DFT results

formula, case, method, remark, result
cubic Y₂O₃, "Al_Y-N_O associate, charge +2, spin 1/2, on the Y site with 6 O at a mean 2.28 Å, about C1 symmetry, nucleus: Al with 3 O at 1.78 to 1.81 Å and 1 N at 1.92 Å, part of the defect, 1.92 Å from the atom with the most spin", r2SCAN on HSE06 geometries, the isotropic part lacks core polarization, isotropic ²⁷Al hyperfine coupling a -28.9 MHz; axial ²⁷Al hyperfine coupling b (A∥ = a + 2b) -0.54 MHz
amorphous HfO2 on amorphous InGaZn4O7, Hf atom (bonded to 7 O at 2.00 to 2.31 Å; 2.4 Å from the defect's centre; 1.4 Å into the amorphous HfO2 from the interface) at an O vacancy with added 2 H (charge +4; 0.5 Å into the amorphous InGaZn4O7 from the interface) in a stack, HSE06 hybrid DFT, one small model of the interface; includes a wider rearrangement of the stack; an unsure alignment; atoms move off their sites; the passivant doesn't stay bonded at the defect; the defect has rebonded away from its first site, intrinsic-atomic-orbital (IAO) charge of Hf (ground state) 1.57 e